DFT results

When the transition state of the gas-phase oxidative addition CoCp(CO) + H2O → CoHCp(OH)(CO) (singlet pathway) is calculated with ωB97X-D3(BJ), the magnitude of the imaginary frequency is 1093 cm-1 and the total Hirshfeld charge on the first reactant's atoms is 0.13 e.
We ran ωB97X-D3(BJ) on the transition state of the gas-phase reaction Hf(CH3)2Cp2 + Si(NH2)4 → Hf(CH3)(NH2)Cp2 + Si(CH3)(NH2)3 (singlet path; second reactant: a molecular model of an amino group; surface modeled: silicon nitride) (remark: another of the model's groups binds in the highest saddle, which may lie too low) and found that its Si-C distance (forming bond) is 2.47 Å and its Si-C Mayer bond order (forming bond) is 0.30.